Simulation summary

[r2SCAN+D3(BJ)] Bi2InSbS6 (space group Cm) (remark: doubtful: the cell and its end members may not have kept one structure): energy of mixing from BiSbS3 and BiInS3 in the Cm structure = -10.44 meV/atom